K4SnAs2F14 in P-1
functional: r²SCAN
electron DOS mass mde: 3.9 m_0
CB effective density of states at 300 K: 1.9e+20 cm⁻³
energy offset of the second conduction band from the first: 0.50 eV
effective mass of holes: 22 m_0
density-of-states mass md* for holes: 16 m_0
300 K effective density of valence-band states NV: 1.6e+21 cm⁻³